r2SCAN predicts that Sc<sub>2</sub>Se<sub>3</sub> (scandium(III) selenide) in R-3, no. 148 has a mean Bader charge (Sc) of 1.81 e and a mean Bader charge (Se) of -1.21 e.

r2SCAN gives ZnKRbH<sub>4</sub> in Cmcm, no. 63 a quadrupole coupling size (K) of 1.40 MHz, a highest NQR line (K) of 0.707 MHz, a field gradient Vzz (Zn) of 1.10 ×10²¹ V/m², a field gradient's asymmetry (Zn) of 0.34, a quadrupole coupling size (Zn) of 3.25 MHz and a highest NQR line (Zn) of 0.954 MHz.

r²SCAN+U gives double perovskite WFeCa<sub>2</sub>O<sub>6</sub> a Neel temperature of 18 K, a mean field temperature of 25 K, a Curie Weiss temperature of -30 K, a magnon bandwidth of 3.6 meV, a fastest magnon speed of 2.4 km/s and a slowest magnon speed of 2.0 km/s.

r2SCAN gives Pt<sub>3</sub>IrLa<sub>2</sub>Ge<sub>4</sub> in P-4m2, no. 115 an electrons per atom (filled shells, La 5d) of 2.2, a band centre from the Fermi level (filled shells, La 5d) of -2.93 eV, an electrons per atom (filled shells, La 4f) of 0.2, a band centre from the Fermi level (filled shells, La 4f) of -2.26 eV, an electrons per atom (filled shells, Ir 5d) of 8.0 and a band centre from the Fermi level (filled shells, Ir 5d) of -3.05 eV.